Calculated properties

NiPr2BaO5 (Immm) by r2SCAN => modulus of rigidity (G) 60 GPa, Young's modulus of elasticity 155 GPa
ordered GeSe0.75S0.25 (Pmn21) by r2SCAN => density ρ 5.04 g cm⁻³, energy relative to the most stable decomposition products 92 meV/atom, cohesive energy E_c 3.41 eV atom⁻¹